Computed values

orthorhombic Sc7Au2Te2 (space group Imm2); Boltzmann equation in the hybrid HSE06; off-diagonal share of the lattice thermal conductivity at 300 K in an HSE06 BTE calculation 5.69 %; mean phonon Γ/ω (HSE06, 300 K) 2.2 %
tetragonal GdPb(110) surface (space group P4/mmm); r2SCAN; specific surface energy 0.74 J m⁻²